DFT results

HSE06 gives Au₂InBi (No. 123) (remark: without LO-TO splitting) a highest optical phonon frequency at Γ of 109 cm⁻¹. MACE-MPA-0 (machine-learned potential) predicts that Ti7CoCu8 (Pmm2) (-3% uniaxial strain along [001]) has a strain energy of 4.608 meV atom⁻¹ and an applied uniaxial stress (σ > 0 for tension) of -3.780 GPa. r2SCAN gives 2H-YCuO₂ (No. 194) a strong-absorption onset (α = 10 μm⁻¹) of 3.142 eV, a reflectance at 589 nm of 15.77 %, an index of refraction at 589 nm of 2.317, an extinction coefficient κ (λ = 589 nm) of 0.000 and an index of refraction at 193 nm of 2.076. r2SCAN gives PtAgF₆ (No. 12) a formation energy per atom of -1.42 eV/atom.